DFT results

| Compound | System | Method | Remark | Thermochemical threshold energy at 0 K [eV] |
|---|---|---|---|---|
| gas-phase ion-pair formation e⁻ + NEtMe → CH3CH2NCH2⁺ + H⁻ + e⁻ | parent molecule: ethylmethylaminyl radical | B2GP-PLYP-D3(BJ)//ωB97X-D3(BJ) | not checked against measurements | 9.74 |
| gas-phase dissociative electron attachment e⁻ + GeMe2Cl → GeMeCl + CH3⁻ | - | CCSD(T)//ωB97X-D3(BJ) | not checked against measurements | 1.65 |
| gas-phase dissociative ionization e⁻ + ZrCl(OMe) → ZrCl⁺ + OCH3 + 2 e⁻ | - | ωB97M-V//ωB97X-D3(BJ) | not checked against measurements; a ground state's spin is unsure | 11.70 |
| the gas-phase dissociative ionization e⁻ + MoMeCl4 → MoCl4 + CH3⁺ + 2 e⁻ | - | CCSD(T)//ωB97X-D3(BJ) | not checked against measurements; some of this molecule's thresholds have a large triples correction | 10.86 |
| gas-phase dissociative electron attachment e⁻ + SiCl3(OMe) → SiCl3 + OCH3⁻ | - | PBE0-D3(BJ)//ωB97X-D3(BJ) | not checked against measurements | 3.33 |
| dissociative electron attachment to gas-phase ZnCl(NC4H8) forming NC4H8⁻ and ZnCl | ligand: pyrrolidino | r2SCAN-D4//ωB97X-D3(BJ) | not checked against measurements | 2.12 |
| gas-phase reaction e + GeClI3 → GeClI2 + I⁺ + 2e | - | B2GP-PLYP-D3(BJ)//ωB97X-D3(BJ) | not checked against measurements | 12.66 |
| gas-phase ion-pair formation e⁻ + BEt2Cl → BEtCl⁺ + C2H5⁻ + e⁻ | - | r2SCAN-D4//ωB97X-D3(BJ) | not checked against measurements | 11.08 |
| gas-phase dissociative electron attachment e⁻ + Si(NMe2)3(NEtMe) → Si(NMe2)3⁻ + NEtMe | - | B2GP-PLYP-D3(BJ)//ωB97X-D3(BJ) | not checked against measurements | 3.27 |
| gas-phase dissociative electron attachment e⁻ + GaH2(NHMe) → GaH2⁻ + NHMe | - | B2GP-PLYP-D3(BJ)//ωB97X-D3(BJ) | not checked against measurements | 2.66 |
| gas-phase dissociative electron attachment e⁻ + InH2(NMe2) → InH(NMe2) + H⁻ | - | ωB97M-V//ωB97X-D3(BJ) | not checked against measurements | 2.34 |
| gas-phase dissociative ionization e⁻ + Zr(MeCp)2(OMe) → Zr(MeCp)2 + OCH3⁺ (rearranged) + 2 e⁻ | - | PBE0-D3(BJ)//ωB97X-D3(BJ) | not checked against measurements | 11.95 |
| gas-phase reaction e + MnI2 → MnI + I⁺ + 2e | - | r2SCAN-D4//ωB97X-D3(BJ) | not checked against measurements; includes a large, rough spin-orbit shift | 13.62 |
| gas-phase ion-pair formation e⁻ + In(MeCp) → In⁺ + MeCp⁻ + e⁻ | - | PBE0-D3(BJ)//ωB97X-D3(BJ) | not checked against measurements | 7.27 |
| gas-phase ion-pair dissociation e⁻ + SiHF2I → SiF2I⁺ + H⁻ + e⁻ | - | PBE0-D3(BJ)//ωB97X-D3(BJ) | not checked against measurements | 11.39 |
| gas-phase electron–NHCl2 collision process yielding the NCl2⁺ fragment ion, a neutral H atom and 2 free electrons | - | PBE0-D3(BJ)//ωB97X-D3(BJ) | not checked against measurements | 13.28 |
| the gas-phase ion-pair formation e⁻ + GeH3(vinyl) → GeH2(vinyl)⁺ + H⁻ + e⁻ | - | ωB97M-V//ωB97X-D3(BJ) | not checked against measurements | 9.81 |
| dissociative electron attachment to gas-phase RhCl(PF3) forming PF3⁻ and RhCl | - | B2GP-PLYP-D3(BJ)//ωB97X-D3(BJ) | not checked against measurements; a ground state's spin is unsure | 2.26 |
| gas-phase ion-pair dissociation e⁻ + RhOF → RhF⁺ + O⁻ + e⁻ | - | ωB97M-V//ωB97X-D3(BJ) | not checked against measurements; unsure, as CCSD(T) disagrees | 11.63 |
| the gas-phase dissociative electron attachment e⁻ + AlH(iBu) → AlH + iBu⁻ | - | r2SCAN-D4//ωB97X-D3(BJ) | not checked against measurements | 2.01 |
| the gas-phase dissociative electron attachment e⁻ + LuBr2 → LuBr⁻ + Br | - | PBE0-D3(BJ)//ωB97X-D3(BJ) | not checked against measurements | 3.44 |
| gas-phase reaction e + IrHF2 → IrHF + F⁺ + 2e | - | B2GP-PLYP-D3(BJ)//ωB97X-D3(BJ) | not checked against measurements; a ground state's spin is unsure | 22.09 |
| gas-phase dissociative electron attachment e⁻ + SiCl(OMe) → SiCl⁻ + OCH3 | - | B2GP-PLYP-D3(BJ)//ωB97X-D3(BJ) | not checked against measurements | 3.64 |
| gas-phase ion-pair formation e⁻ + guan → (CH3)2CHNCNCH(CH3)2⁺ + NMe2⁻ + e⁻ | parent molecule: the neutral radical of the N,N'-diisopropyl-2-dimethylamidoguanidinato ligand | PBE0-D3(BJ)//ωB97X-D3(BJ) | not checked against measurements | 8.55 |
| gas-phase dissociative electron attachment e⁻ + CF2=CFCH=CH2 → CH2CCFCF2 + H⁻ | parent molecule: 1,1,2-trifluoro-1,3-butadiene | B2GP-PLYP-D3(BJ)//ωB97X-D3(BJ) | not checked against measurements | 3.95 |
| dissociative ionization channel Mo(allyl)(g) + e⁻ → Mo(g) + allyl⁺(g) + 2 e⁻ | - | CCSD(T)//ωB97X-D3(BJ) | not checked against measurements | 9.91 |
| the gas-phase dissociative ionization e⁻ + Si(vinyl)Cl → Si(vinyl)⁺ + Cl + 2 e⁻ | - | r2SCAN-D4//ωB97X-D3(BJ) | not checked against measurements | 11.40 |
| gas-phase dissociative electron attachment e⁻ + Bi(NMe2) → Bi + NMe2⁻ | - | r2SCAN-D4//ωB97X-D3(BJ) | not checked against measurements; a ground state's spin is unsure | 1.04 |
| gas-phase ion-pair formation e⁻ + SnMe(OH)2 → Sn(OH)2⁻ + CH3⁺ + e⁻ | - | PBE0-D3(BJ)//ωB97X-D3(BJ) | not checked against measurements | 10.25 |
| CFI⁻ formation by electron attachment to gas-phase CFClI with loss of a neutral chlorine atom | - | r2SCAN-D4//ωB97X-D3(BJ) | not checked against measurements | 1.17 |
| gas-phase dissociative electron attachment e⁻ + Sr(C5Me5) → Sr + C5Me5⁻ | - | PBE0-D3(BJ)//ωB97X-D3(BJ) | not checked against measurements | 1.44 |
| gas-phase dissociative ionization e⁻ + NHtBu → NtBu⁺ (rearranged) + H + 2 e⁻ | parent molecule: tert-butylaminyl radical | B2GP-PLYP-D3(BJ)//ωB97X-D3(BJ) | not checked against measurements | 9.58 |